With GGA-PBEsol, we obtain for LiAl2S3I in Cm an incompressibility of 31 GPa.